Relaxed structures from a DFT study of a Si vacancy near the interface of Si2N2O on Si(001)

They can include metastable forms and reference structures, such as a clean host or a free molecule. Learned potentials proposed many of the starting structures, and made any amorphous part.

A periodic cell (H8N50O25Si160, charge +1, net moment 1 μB), relaxed in r2SCAN:
243
Lattice="11.5491 0 0 0 11.5491 0 -0.0578 0.2343 28.0609" pbc="T T T"
N 11.317 0.133 0.133
O 7.345 7.666 0.11
O 5.985 3.136 0.502
Si 1.466 11.517 0.479
N 2.326 1.467 0.659
Si 6.572 11.518 0.687
Si 9.579 3.985 0.85
Si 5.871 7.801 0.828
Si 1.332 7.872 0.87
Si 9.725 0.129 0.963
Si 2.319 4.532 0.999
Si 10.474 7.909 0.986
Si 6.036 2.052 1.803
Si 2.211 2.482 2.04
Si 1.937 9.832 2.041
Si 9.693 5.985 2.123
Si 9.726 2.105 2.243
Si 5.984 9.746 2.158
Si 5.724 6.034 2.307
Si 9.786 9.753 2.276
Si 1.908 6.233 2.412
Si 4.123 2.186 3.344
Si 0.217 2.144 3.425
Si 3.94 9.876 3.375
Si 7.767 2.14 3.476
Si 7.752 5.979 3.499
Si 11.516 5.905 3.649
Si 7.832 9.711 3.587
Si 0.145 9.828 3.606
Si 3.869 6.07 3.668
Si 7.769 0.186 4.841
Si 3.974 0.257 4.76
Si 0.147 0.246 4.87
Si 0.093 3.962 4.922
Si 3.974 4.03 4.852
Si 7.778 4.039 4.866
Si 3.938 8.034 4.927
Si 7.771 7.843 4.98
Si 0.056 7.88 4.954
Si 2.069 0.209 6.208
Si 5.849 0.175 6.206
Si 9.718 0.2 6.202
Si 2.044 3.984 6.224
Si 5.865 4.048 6.24
Si 9.692 3.987 6.246
Si 2.004 7.884 6.28
Si 5.837 7.901 6.312
Si 9.697 7.86 6.333
Si 2.01 2.093 7.616
Si 5.836 2.106 7.586
Si 9.668 2.083 7.621
Si 2.024 5.905 7.589
Si 5.825 5.934 7.641
Si 9.698 5.893 7.64
Si 2.006 9.834 7.604
Si 5.839 9.845 7.64
Si 9.678 9.837 7.622
Si 0.061 2.074 8.961
Si 3.923 2.095 8.975
Si 7.739 2.077 8.979
Si 0.097 5.862 8.96
Si 3.901 5.879 9
Si 7.757 5.891 8.995
Si 0.075 9.797 8.972
Si 3.91 9.803 9
Si 7.755 9.823 9.005
Si 0.046 0.171 10.343
Si 0.074 7.806 10.271
Si 3.888 7.827 10.303
Si 7.734 7.843 10.305
Si 3.895 0.198 10.355
Si 7.723 0.194 10.387
Si 0.059 3.961 10.379
Si 3.877 3.967 10.407
Si 7.728 3.964 10.393
Si 9.687 7.782 11.606
Si 1.969 0.214 11.714
Si 9.674 0.156 11.712
Si 9.673 3.935 11.748
Si 1.974 7.814 11.665
Si 5.798 7.773 11.662
Si 5.788 0.177 11.758
Si 1.949 3.942 11.803
Si 5.795 3.924 11.776
Si 9.666 9.697 12.931
Si 1.94 9.784 12.941
Si 9.62 5.905 13.036
Si 5.733 9.713 12.96
Si 1.96 5.921 13.091
Si 5.797 5.865 13.089
Si 5.761 2.048 13.244
Si 9.696 2.023 13.171
Si 1.927 2.037 13.254
Si 7.702 9.547 14.186
Si 3.809 9.712 14.328
Si 0.035 9.85 14.28
Si -0.017 6.018 14.379
Si 7.768 1.957 14.523
Si 3.889 5.834 14.483
Si 7.718 5.793 14.457
Si 3.822 2.001 14.701
Si 0.002 2.063 14.691
Si 7.659 11.37 15.567
Si 3.787 7.816 15.72
Si 7.603 7.758 15.727
Si -0.015 8.016 15.668
Si 0.015 4.21 15.841
Si 7.829 3.9 15.906
Si 3.803 11.447 15.907
Si 11.445 11.51 15.946
Si 3.822 4.028 16.055
Si 9.555 8.23 16.912
Si 5.853 10.68 16.88
Si 1.858 7.862 17.093
Si 5.652 8.159 17.084
Si 5.885 3.672 17.223
Si 9.349 11.117 17.158
Si 9.745 4.425 17.318
Si 1.816 4.643 17.32
Si 1.825 11.087 17.275
O 9.211 1.016 17.959
N 1.697 6.297 18.027
N 1.898 9.431 18.007
N 9.086 9.595 18.057
N 6.035 2.18 18.25
H 10.093 3.35 18.274
O 1.537 3.482 18.465
Si 9.759 6.58 18.464
O 5.317 7.258 18.463
N 1.927 0.631 18.62
N 6.271 4.682 18.633
Si 6.126 0.473 18.714
N 8.248 7.151 19.099
Si 1.727 2.187 19.416
Si 8.794 1.449 19.455
Si 6.591 3.242 19.501
Si 5.472 5.957 19.459
Si 8.286 8.846 19.495
N 11.022 7.037 19.626
N 4.847 11.163 19.587
Si 3.315 0.313 19.72
Si 1.117 6.536 19.686
Si 1.678 9.421 19.725
N 7.458 0.456 19.864
N 8.196 3.004 19.93
H 7.896 6.665 19.921
N 3.359 2.014 19.996
N 4.079 5.103 20.018
O 6.803 9.351 19.996
O 0.111 9.619 20.118
O 10.089 1.156 20.375
N 2.129 7.867 20.353
N 2.567 10.592 20.636
Si 4.089 3.382 20.693
Si 10.834 8.357 20.745
N 1.32 5.293 20.788
Si 5.473 9.966 20.783
N 0.773 2.485 20.895
O 5.685 3.087 20.859
O 6.225 6.415 20.892
N 9.225 8.798 20.944
Si 2.974 5.439 21.268
Si 10.794 2.078 21.508
N 4.734 8.538 21.54
Si 7.425 0.325 21.582
Si 8.384 3.269 21.643
O 9.996 3.507 21.713
Si 1.3 3.876 21.785
Si 3.066 8.079 21.849
N 3.02 3.843 21.901
N 5.957 11.126 21.998
H 7.659 4.453 22.085
Si 5.898 7.341 22.227
O 11.447 8.012 22.21
Si 2.385 10.733 22.307
N 7.979 1.771 22.449
N 8.621 10.954 22.353
Si 8.655 9.262 22.489
N 3.063 6.528 22.555
O 1.023 11.441 22.732
N 7.239 8.277 22.846
O 3.566 11.587 22.942
N 2.446 9.188 22.97
N 10.678 1.432 23.108
Si 5.114 0.273 23.295
Si 9.088 0.733 23.365
H 5.918 2.539 23.397
N 0.717 4.218 23.409
N 5.07 1.992 23.452
N 5.361 6.243 23.627
Si 0.711 1.081 23.783
Si 11.002 7.962 23.77
H 7.024 8.406 23.835
N 9.727 9.129 23.901
N 2.09 2.101 23.967
Si 3.728 5.892 24.044
N 10.346 6.415 24.013
O 7.724 5.542 24.259
Si 3.745 2.532 24.358
Si 11.228 5.029 24.417
N 3.396 4.247 24.519
Si 2.042 9.287 24.623
Si 1.766 3.667 24.734
N 0.808 8.049 24.842
H 1.462 10.566 24.885
N 5.533 11.346 24.871
N 8.552 11.635 24.909
Si 6.323 5.844 24.984
Si 9.106 5.807 24.994
N 9.874 4.279 25.163
Si 9.193 10.066 25.243
H 5.544 10.377 25.156
O 0.31 0.676 25.279
N 3.214 6.744 25.461
O 3.332 9.296 25.677
N 0.798 5.332 25.784
O 6.388 7.251 25.812
Si 1.516 6.876 25.88
N 3.968 1.897 26.026
O 8.025 9.252 26.036
Si 5.383 0.947 26.133
O 6.082 4.655 26.108
N 6.803 1.997 26.265
O 8.86 6.719 26.321
O 10.369 10.432 26.298
Si 8.215 1.006 26.391
N 1.497 2.995 26.357
Si 10.904 0.433 26.515
N 9.748 1.745 26.472
Si 9.748 3.422 26.61
Si 7.68 7.8 26.615
Si 3.495 7.988 26.636
Si 2.534 1.728 26.969
O 2.07 11.66 27.01
Si 6.755 3.523 27.133
Si 0.875 4.304 27.271
N 1.939 7.66 27.382
O 5.43 11.614 27.518
N 8.372 3.922 27.562
H 9.974 8.268 27.649
O 4.649 8.152 27.742
N 10.843 4.038 27.794
N 8.146 0.256 28.014

A periodic cell (H8N50O25Si160), relaxed in r2SCAN:
243
Lattice="11.5491 0 0 0 11.5491 0 -0.0578 0.2343 28.0609" pbc="T T T"
N 11.331 0.12 0.142
O 7.321 7.623 0.121
O 6.032 3.117 0.505
Si 1.481 11.512 0.491
N 2.338 1.465 0.663
Si 6.576 11.505 0.691
Si 5.836 7.78 0.827
Si 9.607 3.982 0.862
Si 1.32 7.853 0.873
Si 9.734 0.121 0.971
Si 2.544 4.563 0.97
Si 10.459 7.894 0.986
Si 6.049 2.031 1.806
Si 2.235 2.517 2.022
Si 1.931 9.813 2.043
Si 9.636 5.98 2.121
Si 5.975 9.726 2.147
Si 9.735 2.096 2.246
Si 5.525 5.924 2.18
Si 9.777 9.74 2.277
Si 1.866 6.187 2.401
Si 4.124 2.188 3.344
Si 0.232 2.149 3.412
Si 7.624 5.926 3.414
Si 3.933 9.872 3.377
Si 7.77 2.114 3.476
Si 11.469 5.892 3.635
Si 7.817 9.69 3.582
Si 0.137 9.82 3.605
Si 3.798 6.099 3.691
Si 7.76 0.16 4.837
Si 3.966 0.255 4.754
Si 3.947 4.039 4.843
Si 7.748 4.027 4.838
Si 0.143 0.245 4.859
Si 0.068 3.957 4.915
Si 7.721 7.789 4.928
Si 0.037 7.867 4.943
Si 3.916 8.04 4.944
Si 2.057 0.204 6.203
Si 5.837 0.168 6.203
Si 9.708 0.188 6.193
Si 2.02 3.98 6.218
Si 5.841 4.045 6.228
Si 9.661 3.98 6.228
Si 9.655 7.836 6.296
Si 1.975 7.883 6.284
Si 5.821 7.899 6.312
Si 1.991 2.088 7.61
Si 5.817 2.101 7.575
Si 9.646 2.074 7.607
Si 2.006 5.898 7.584
Si 5.81 5.925 7.632
Si 9.679 5.881 7.625
Si 1.983 9.831 7.605
Si 5.829 9.838 7.637
Si 9.657 9.815 7.601
Si 0.039 2.069 8.953
Si 3.904 2.092 8.968
Si 7.72 2.075 8.971
Si 0.077 5.859 8.953
Si 3.884 5.875 8.993
Si 7.741 5.889 8.988
Si 0.048 9.789 8.964
Si 3.893 9.797 8.994
Si 7.742 9.823 9.002
Si 0.026 0.166 10.336
Si 3.882 0.195 10.35
Si 0.059 7.799 10.268
Si 3.875 7.82 10.297
Si 7.723 7.839 10.3
Si 7.71 0.192 10.383
Si 0.044 3.955 10.373
Si 3.865 3.962 10.401
Si 7.716 3.959 10.386
Si 9.673 7.784 11.604
Si 1.952 0.209 11.707
Si 9.658 0.157 11.71
Si 9.659 3.935 11.745
Si 1.96 7.811 11.661
Si 5.783 7.774 11.656
Si 5.773 0.175 11.753
Si 1.936 3.94 11.799
Si 5.782 3.923 11.771
Si 9.658 9.698 12.932
Si 1.932 9.78 12.941
Si 9.612 5.904 13.034
Si 5.727 9.71 12.957
Si 1.951 5.918 13.09
Si 5.788 5.863 13.085
Si 5.753 2.047 13.242
Si 9.689 2.021 13.171
Si 1.918 2.033 13.25
Si 7.69 9.554 14.183
Si 3.802 9.712 14.325
Si 0.025 9.848 14.279
Si -0.026 6.018 14.378
Si 7.759 1.958 14.521
Si 3.883 5.833 14.482
Si 7.709 5.797 14.453
Si 3.814 1.999 14.698
Si -0.005 2.06 14.689
Si 7.661 11.372 15.572
Si 3.785 7.816 15.721
Si 7.602 7.762 15.725
Si -0.015 8.015 15.67
Si 0.014 4.209 15.841
Si 7.826 3.903 15.902
Si 3.801 11.445 15.908
Si 11.445 11.507 15.949
Si 3.821 4.025 16.057
Si 9.551 8.229 16.912
Si 5.852 10.682 16.881
Si 1.855 7.862 17.092
Si 5.652 8.161 17.081
Si 5.887 3.673 17.222
Si 9.349 11.118 17.157
Si 9.743 4.425 17.314
Si 1.815 4.64 17.317
Si 1.825 11.088 17.273
O 9.221 1.015 17.966
N 1.698 6.294 18.028
N 1.898 9.431 18.01
N 9.088 9.595 18.061
N 6.042 2.179 18.253
H 10.086 3.351 18.273
O 1.535 3.483 18.469
Si 9.761 6.58 18.461
O 5.32 7.258 18.463
N 1.929 0.633 18.622
N 6.277 4.682 18.635
Si 6.132 0.472 18.715
N 8.252 7.15 19.104
Si 1.729 2.188 19.419
Si 8.801 1.447 19.46
Si 6.597 3.242 19.501
Si 5.476 5.957 19.458
Si 8.29 8.847 19.495
N 11.024 7.035 19.628
N 4.851 11.166 19.592
Si 3.318 0.314 19.718
Si 1.121 6.533 19.685
Si 1.681 9.42 19.726
N 7.465 0.454 19.868
N 8.201 3.002 19.937
H 7.903 6.666 19.927
N 3.362 2.016 19.998
N 4.083 5.103 20.018
O 6.806 9.349 20.001
O 0.116 9.616 20.131
O 10.094 1.157 20.385
N 2.134 7.865 20.353
N 2.571 10.593 20.634
Si 4.095 3.383 20.694
Si 10.835 8.352 20.748
N 1.327 5.294 20.793
Si 5.477 9.967 20.785
N 0.778 2.487 20.902
O 5.689 3.087 20.859
O 6.226 6.417 20.893
N 9.227 8.797 20.948
Si 2.981 5.44 21.269
Si 10.8 2.079 21.517
N 4.738 8.541 21.545
Si 7.434 0.322 21.587
Si 8.387 3.265 21.65
O 9.998 3.506 21.723
Si 1.309 3.877 21.794
Si 3.068 8.079 21.849
N 3.029 3.845 21.904
N 5.964 11.125 22
H 7.658 4.447 22.09
Si 5.902 7.339 22.23
O 11.441 7.996 22.213
Si 2.388 10.735 22.305
N 8.627 10.951 22.361
N 7.986 1.767 22.457
Si 8.659 9.259 22.495
N 3.076 6.529 22.556
O 1.033 11.457 22.729
N 7.244 8.272 22.849
N 2.433 9.188 22.962
O 3.573 11.575 22.95
N 10.684 1.433 23.117
Si 5.121 0.273 23.296
Si 9.096 0.728 23.375
N 5.071 1.992 23.447
H 5.921 2.536 23.396
N 0.73 4.22 23.416
N 5.375 6.235 23.627
Si 0.722 1.089 23.791
Si 10.999 7.948 23.774
H 7.042 8.379 23.843
N 9.728 9.118 23.908
N 2.098 2.109 23.973
Si 3.74 5.894 24.048
N 10.35 6.402 24.028
O 7.74 5.525 24.263
Si 3.752 2.533 24.363
Si 11.244 5.024 24.432
N 3.411 4.25 24.526
Si 2.024 9.282 24.614
Si 1.778 3.678 24.755
N 0.809 8.032 24.838
H 1.418 10.548 24.872
N 5.554 11.35 24.867
N 8.567 11.628 24.92
Si 6.339 5.837 24.986
Si 9.116 5.788 25.011
N 9.898 4.268 25.181
H 5.588 10.381 25.151
O 0.327 0.677 25.285
Si 9.204 10.057 25.256
N 3.225 6.756 25.457
O 3.315 9.31 25.659
N 0.831 5.314 25.789
O 6.405 7.252 25.798
Si 1.529 6.868 25.881
N 3.983 1.89 26.026
Si 5.405 0.949 26.132
O 6.111 4.653 26.119
O 8.046 9.24 26.064
N 6.827 1.997 26.26
O 8.862 6.701 26.336
O 10.393 10.423 26.295
Si 8.236 1.005 26.402
N 1.517 2.988 26.369
Si 10.925 0.423 26.524
N 9.774 1.737 26.482
Si 9.797 3.415 26.632
Si 7.685 7.785 26.634
Si 3.489 8.01 26.626
Si 2.551 1.719 26.977
O 2.083 11.652 27.019
Si 6.793 3.517 27.139
Si 0.943 4.303 27.314
N 1.938 7.668 27.376
O 5.447 11.608 27.508
N 8.411 3.914 27.565
O 4.657 8.206 27.705
H 9.95 8.276 27.654
N 10.892 4.04 27.819
N 8.157 0.251 28.017

A periodic cell (H8N50O25Si160, charge -1, net moment 1 μB), relaxed in r2SCAN:
243
Lattice="11.5491 0 0 0 11.5491 0 -0.0578 0.2343 28.0609" pbc="T T T"
O 7.332 7.455 0.121
N 11.319 0.159 0.192
O 5.944 2.996 0.354
Si 2.785 4.571 0.471
N 2.636 2.756 0.597
Si 6.663 11.338 0.674
Si 1.406 0.029 0.833
Si 9.572 3.985 0.813
Si 5.857 7.481 0.881
Si 1.341 7.624 0.924
Si 9.708 0.099 0.984
Si 10.477 7.817 1.019
Si 2.068 1.94 2.037
Si 5.821 3.13 2.015
Si 1.915 9.629 2.038
Si 5.96 9.533 2.103
Si 9.621 2.103 2.218
Si 9.639 5.931 2.163
Si 5.704 5.577 2.299
Si 1.916 5.777 2.265
Si 9.772 9.696 2.272
Si 0.097 2.174 3.435
Si 3.977 2.195 3.376
Si 7.617 2.191 3.395
Si 3.927 9.803 3.353
Si 7.699 5.95 3.549
Si 11.533 5.838 3.598
Si 3.813 5.971 3.628
Si 7.792 9.681 3.564
Si 0.131 9.78 3.61
Si 3.972 0.209 4.729
Si 0.105 0.23 4.838
Si 7.693 0.196 4.761
Si 3.851 4.007 4.906
Si 7.75 4.012 4.898
Si 0.037 7.816 4.924
Si 3.91 7.936 4.874
Si 0.012 3.958 4.955
Si 7.749 7.82 4.973
Si 9.655 0.19 6.15
Si 5.821 0.141 6.197
Si 2.039 0.189 6.17
Si 5.8 4.001 6.231
Si 1.951 3.964 6.273
Si 9.639 3.966 6.291
Si 9.678 7.832 6.314
Si 1.983 7.851 6.254
Si 5.798 7.859 6.29
Si 9.634 2.041 7.621
Si 1.971 2.05 7.619
Si 5.801 2.068 7.582
Si 1.972 5.896 7.604
Si 5.784 5.895 7.626
Si 1.974 9.808 7.572
Si 5.806 9.801 7.618
Si 9.646 9.82 7.587
Si 9.655 5.883 7.652
Si 0.041 9.793 8.948
Si 0.025 2.038 8.966
Si 7.705 2.048 8.977
Si 3.887 2.071 8.973
Si 0.052 5.861 8.976
Si 3.862 5.865 8.996
Si 7.71 5.874 8.996
Si 3.875 9.789 8.982
Si 7.724 9.8 8.986
Si 0.038 7.808 10.273
Si 3.858 7.815 10.295
Si 7.701 7.828 10.301
Si 0.024 0.145 10.351
Si 3.87 0.177 10.353
Si 7.696 0.165 10.382
Si 0.03 3.941 10.374
Si 3.85 3.949 10.401
Si 7.702 3.941 10.387
Si 9.652 7.782 11.608
Si 9.645 0.139 11.711
Si 1.946 0.2 11.719
Si 9.646 3.924 11.747
Si 1.945 7.812 11.662
Si 5.765 7.772 11.66
Si 5.762 0.163 11.756
Si 1.923 3.932 11.802
Si 5.769 3.913 11.773
Si 9.642 9.69 12.942
Si 9.601 5.898 13.033
Si 5.718 9.705 12.967
Si 1.925 9.774 12.953
Si 1.94 5.914 13.09
Si 5.776 5.857 13.083
Si 5.744 2.039 13.245
Si 9.678 2.009 13.17
Si 1.911 2.028 13.258
Si 7.679 9.558 14.199
Si 3.796 9.711 14.334
Si 0.013 9.845 14.283
Si 11.511 6.017 14.379
Si 7.751 1.953 14.525
Si 3.874 5.83 14.485
Si 7.697 5.796 14.453
Si 3.809 2 14.705
Si -0.017 2.056 14.691
Si 7.654 11.375 15.595
Si 3.782 7.814 15.724
Si 7.596 7.76 15.73
Si -0.025 8.014 15.674
Si 0.006 4.21 15.842
Si 7.821 3.903 15.902
Si 3.799 11.446 15.914
Si 11.438 11.504 15.954
Si 3.82 4.026 16.068
Si 9.544 8.226 16.921
Si 5.844 10.684 16.903
Si 1.851 7.867 17.088
Si 5.648 8.163 17.085
Si 5.892 3.67 17.233
Si 9.349 11.114 17.175
Si 9.737 4.427 17.318
Si 1.808 4.644 17.319
Si 1.824 11.09 17.27
O 9.239 1.001 18.006
N 1.687 6.302 18.026
N 1.899 9.435 18.005
N 9.08 9.59 18.073
N 6.053 2.179 18.266
H 10.072 3.349 18.274
O 1.523 3.479 18.463
Si 9.752 6.582 18.473
O 5.322 7.255 18.463
N 1.924 0.626 18.624
N 6.296 4.681 18.643
Si 6.125 0.474 18.741
N 8.242 7.15 19.115
Si 1.723 2.183 19.411
Si 8.809 1.433 19.496
Si 6.613 3.242 19.514
Si 5.485 5.956 19.457
Si 8.283 8.846 19.51
N 11.012 7.045 19.64
N 4.845 11.174 19.63
Si 3.306 0.313 19.737
Si 1.108 6.549 19.68
Si 1.658 9.436 19.718
N 7.456 0.459 19.895
H 7.901 6.667 19.943
N 3.361 2.019 19.981
N 8.215 2.995 19.96
N 4.087 5.103 20
O 6.804 9.362 20.012
O 0.084 9.635 20.083
O 10.089 1.133 20.438
N 2.111 7.887 20.355
N 2.531 10.602 20.648
Si 4.095 3.383 20.681
Si 10.829 8.378 20.747
N 1.32 5.292 20.76
Si 5.482 9.978 20.812
N 0.773 2.47 20.894
O 5.69 3.09 20.861
O 6.228 6.417 20.893
N 9.216 8.79 20.963
Si 2.973 5.44 21.242
N 4.735 8.541 21.521
Si 7.434 0.324 21.616
Si 10.818 2.049 21.565
Si 8.401 3.253 21.675
O 10.013 3.476 21.758
Si 1.299 3.875 21.759
Si 3.067 8.091 21.843
N 3.017 3.847 21.874
N 5.972 11.124 22.047
H 7.675 4.441 22.1
Si 5.891 7.349 22.222
O 11.471 8.099 22.212
Si 2.391 10.734 22.326
N 8.644 10.952 22.355
N 7.997 1.762 22.486
N 3.053 6.534 22.522
Si 8.648 9.263 22.511
N 7.22 8.296 22.848
O 1.028 11.399 22.817
O 3.574 11.643 22.868
N 2.523 9.2 23.007
N 10.71 1.406 23.179
Si 5.101 0.3 23.322
Si 9.106 0.708 23.395
N 0.703 4.219 23.361
N 5.082 2.021 23.464
H 5.952 2.535 23.489
N 5.345 6.266 23.604
Si 11.005 8.005 23.768
H 6.994 8.421 23.835
Si 0.754 1.058 23.868
N 2.117 2.107 23.946
N 10.337 6.444 23.929
N 9.701 9.129 23.931
Si 3.708 5.917 24.022
O 7.723 5.578 24.184
Si 3.761 2.573 24.381
Si 11.218 5.062 24.357
N 3.376 4.279 24.474
Si 1.752 3.672 24.668
Si 2.123 9.303 24.668
N 0.798 8.15 24.84
Si 9.106 5.822 24.926
Si 6.333 5.866 24.94
H 1.673 10.633 24.944
N 5.422 11.377 24.926
N 8.536 11.601 24.912
N 9.865 4.29 25.096
H 5.284 10.423 25.234
Si 9.201 10.056 25.297
O 0.471 0.657 25.404
N 3.167 6.79 25.397
N 0.706 5.445 25.707
Si 1.475 6.933 25.848
O 6.416 7.275 25.759
O 3.384 9.279 25.771
O 6.108 4.656 26.036
N 3.992 2.039 26.062
O 8.075 9.238 26.15
Si 5.367 1.019 26.175
N 6.84 1.996 26.189
N 1.427 3.111 26.279
O 8.877 6.704 26.268
O 10.406 10.469 26.299
Si 8.242 1.006 26.364
N 9.783 1.752 26.425
Si 10.955 0.46 26.57
Si 9.772 3.446 26.566
Si 7.693 7.756 26.636
Si 3.49 7.914 26.679
Si 2.609 2.146 27.122
Si 6.772 3.509 27.062
Si 0.867 4.469 27.217
N 1.906 7.657 27.363
O 2.251 0.592 27.543
N 8.374 3.921 27.509
O 5.439 11.736 27.59
H 9.993 8.193 27.675
N 10.842 4.085 27.757
O 4.66 7.952 27.771
N 8.184 11.752 27.952

A periodic cell (H8N50O25Si160, charge -2), relaxed in r2SCAN:
243
Lattice="11.5491 0 0 0 11.5491 0 -0.0578 0.2343 28.0609" pbc="T T T"
N 11.321 0.134 0.136
O 7.323 7.486 0.126
O 5.914 3.046 0.341
Si 1.47 11.511 0.51
N 2.306 1.468 0.695
Si 9.569 3.978 0.84
Si 2.625 4.564 0.802
Si 6.678 11.545 0.808
Si 5.851 7.528 0.906
Si 1.313 7.803 0.898
Si 9.72 0.12 0.955
Si 10.454 7.88 1.011
Si 2.136 2.619 1.973
Si 5.854 3.16 2.011
Si 1.924 9.789 2.038
Si 5.958 9.592 2.06
Si 9.649 2.102 2.229
Si 9.655 5.964 2.152
Si 5.73 5.605 2.285
Si 1.897 6.08 2.343
Si 9.76 9.745 2.279
Si 7.615 2.188 3.346
Si 3.957 9.872 3.333
Si 0.164 2.173 3.384
Si 3.998 2.341 3.359
Si 7.716 5.98 3.546
Si 11.52 5.899 3.626
Si 3.861 6.072 3.636
Si 7.769 9.714 3.552
Si 0.126 9.829 3.6
Si 7.694 0.229 4.746
Si 3.961 0.305 4.675
Si 0.111 0.271 4.835
Si 0.046 3.968 4.921
Si 7.779 4.018 4.873
Si 3.892 4.104 4.916
Si 0.041 7.874 4.939
Si 3.925 8.026 4.883
Si 7.764 7.859 4.962
Si 9.654 0.23 6.141
Si 2.052 0.233 6.154
Si 5.81 0.204 6.165
Si 5.842 4.067 6.231
Si 1.974 4.012 6.258
Si 9.668 3.998 6.267
Si 1.997 7.894 6.257
Si 5.818 7.919 6.29
Si 9.681 7.883 6.32
Si 1.983 2.094 7.605
Si 5.811 2.12 7.567
Si 9.648 2.081 7.61
Si 1.981 5.934 7.601
Si 9.679 5.915 7.636
Si 5.804 5.951 7.628
Si 1.985 9.855 7.566
Si 5.813 9.865 7.605
Si 9.652 9.868 7.588
Si 0.051 9.829 8.942
Si 0.037 2.074 8.956
Si 3.899 2.107 8.962
Si 7.715 2.085 8.964
Si 0.064 5.896 8.975
Si 3.875 5.899 8.99
Si 7.733 5.912 8.988
Si 3.886 9.823 8.975
Si 7.728 9.845 8.981
Si 0.034 0.179 10.345
Si 3.879 0.21 10.346
Si 0.049 7.843 10.27
Si 3.865 7.846 10.289
Si 7.715 7.865 10.294
Si 7.706 0.204 10.379
Si 0.04 3.971 10.37
Si 3.859 3.98 10.395
Si 7.711 3.973 10.379
Si 9.663 7.81 11.605
Si 1.955 0.224 11.714
Si 9.656 0.165 11.708
Si 9.655 3.946 11.742
Si 1.954 7.837 11.66
Si 5.774 7.793 11.651
Si 5.769 0.187 11.751
Si 5.778 3.936 11.767
Si 1.931 3.956 11.798
Si 9.652 9.714 12.942
Si 9.608 5.92 13.029
Si 5.722 9.723 12.96
Si 1.932 9.797 12.952
Si 1.947 5.936 13.086
Si 5.783 5.878 13.079
Si 9.685 2.029 13.17
Si 5.75 2.058 13.242
Si 1.917 2.048 13.254
Si 7.682 9.565 14.19
Si 3.801 9.721 14.335
Si 0.022 9.859 14.288
Si -0.03 6.029 14.378
Si 7.756 1.963 14.522
Si 3.88 5.843 14.481
Si 7.703 5.808 14.45
Si 3.813 2.008 14.703
Si -0.009 2.067 14.692
Si 7.653 11.379 15.584
Si 3.783 7.822 15.727
Si 7.6 7.769 15.729
Si -0.016 8.023 15.677
Si 0.012 4.217 15.841
Si 7.82 3.911 15.9
Si 3.799 11.452 15.919
Si 11.443 11.512 15.962
Si 3.822 4.034 16.06
Si 9.55 8.233 16.919
Si 5.846 10.685 16.897
Si 1.855 7.862 17.1
Si 5.65 8.162 17.087
Si 5.887 3.671 17.229
Si 9.343 11.117 17.165
Si 9.739 4.43 17.313
Si 1.815 4.639 17.321
Si 1.826 11.085 17.286
O 9.206 1.012 17.978
N 1.696 6.292 18.036
N 1.903 9.428 18.022
N 9.081 9.595 18.072
N 6.04 2.176 18.262
H 10.075 3.354 18.272
O 1.541 3.469 18.464
Si 9.759 6.581 18.467
O 5.317 7.25 18.465
N 1.926 0.619 18.642
N 6.282 4.678 18.642
Si 6.122 0.468 18.735
N 8.247 7.148 19.105
Si 1.731 2.181 19.425
Si 8.793 1.437 19.475
Si 6.599 3.238 19.509
Si 5.475 5.951 19.463
Si 8.287 8.843 19.508
N 11.02 7.028 19.637
N 4.848 11.161 19.622
Si 3.311 0.301 19.747
Si 1.117 6.525 19.695
Si 1.678 9.416 19.739
N 7.453 0.451 19.885
N 8.2 2.994 19.947
H 7.896 6.662 19.927
N 3.365 2.007 20.002
N 4.084 5.093 20.019
O 6.805 9.348 20.016
O 0.106 9.611 20.117
O 10.096 1.146 20.385
N 2.125 7.86 20.365
Si 4.098 3.371 20.704
N 2.563 10.58 20.661
N 1.323 5.275 20.788
Si 10.836 8.35 20.756
Si 5.478 9.962 20.815
N 0.779 2.474 20.9
O 5.692 3.082 20.866
O 6.229 6.412 20.89
N 9.225 8.777 20.956
Si 2.975 5.425 21.269
Si 10.804 2.062 21.525
N 4.732 8.526 21.541
Si 7.43 0.31 21.607
Si 8.388 3.247 21.664
O 10 3.489 21.723
Si 1.308 3.858 21.805
N 3.027 3.834 21.903
Si 3.065 8.063 21.864
N 5.966 11.111 22.04
H 7.661 4.429 22.101
Si 5.894 7.332 22.231
O 11.459 8.025 22.217
Si 2.396 10.711 22.34
N 8.642 10.935 22.343
N 7.994 1.75 22.466
Si 8.658 9.246 22.506
N 3.06 6.511 22.555
N 7.23 8.275 22.847
O 1.036 11.422 22.755
N 2.47 9.167 23.001
O 3.581 11.568 22.957
N 10.693 1.411 23.116
Si 5.121 0.259 23.352
Si 9.108 0.7 23.379
N 0.721 4.192 23.407
N 5.065 1.98 23.465
H 5.931 2.498 23.524
N 5.356 6.236 23.605
Si 0.729 1.07 23.808
Si 11.013 7.951 23.782
H 7.032 8.373 23.843
N 9.719 9.098 23.917
N 2.093 2.099 23.978
N 10.366 6.399 23.995
Si 3.726 5.87 24.053
O 7.744 5.579 24.188
Si 3.741 2.515 24.395
Si 11.232 5.006 24.414
N 3.398 4.231 24.522
Si 2.077 9.254 24.669
Si 1.759 3.674 24.784
N 0.814 8.035 24.849
Si 6.348 5.849 24.942
H 1.528 10.55 24.916
N 5.516 11.335 24.936
N 8.559 11.59 24.897
Si 9.113 5.796 24.966
N 9.863 4.264 25.134
H 5.498 10.366 25.224
O 0.338 0.632 25.288
Si 9.199 10.034 25.278
N 3.201 6.726 25.447
O 3.365 9.244 25.727
N 0.817 5.282 25.758
O 6.412 7.256 25.762
Si 1.51 6.839 25.886
O 6.119 4.636 26.021
N 3.975 1.895 26.051
O 8.054 9.217 26.1
Si 5.402 0.96 26.205
N 6.84 1.988 26.187
O 8.866 6.688 26.297
O 10.403 10.413 26.287
Si 8.236 0.984 26.375
N 9.77 1.737 26.412
N 1.483 2.97 26.379
Si 10.918 0.424 26.525
Si 9.756 3.413 26.596
Si 7.682 7.752 26.646
Si 3.492 7.914 26.679
Si 2.542 1.733 27.017
O 2.094 11.657 27.043
Si 6.77 3.498 27.069
Si 0.906 4.292 27.351
N 1.91 7.636 27.377
N 8.368 3.911 27.531
O 5.478 11.746 27.635
H 9.942 8.243 27.675
N 10.832 4.042 27.776
O 4.655 7.959 27.771
N 8.2 11.76 27.952
